DFT results

r2SCAN gives a neutral Co-on-Au antisite defect (Co_Au) in AuCoSr₂N (P4/mmm) (30-atom simulation cell) (remark: doubtful: the cells may be in different spin or electronic states, so their differences needn't come from the stated change) a density of states within about 0.4 eV of the Fermi level of 0.440 states/eV per atom.